Calculated properties

At the LAK on r2SCAN geometries level, an O atom (bonded to 2 In and 1 Ga at 1.97 to 2.10 Å) in melt-quenched amorphous InGaZnO4 (quench rate 3 K/ps) (defect-free, quenched sample 3) (remark: such values missed their lab check; a learned potential made the glass) shows an electric quadrupole coupling constant C_Q of the O-17 nucleus of 4.12 MHz.